compound  symmetry  method  surface energy per unit area [J m-2]
HfThSc₂CaN₅(201) slab  Cm  r2SCAN meta-GGA  1.3
Nb₃S₄(123̄0) slab  P6₃/m  r2SCAN meta-GGA  0.9
SnIn₁₆Se₇S₁₆(110) slab  Cmm2  r2SCAN meta-GGA  0.3
SnCaSeS(101̄7) slab  R3m  r2SCAN+rVV10  0.4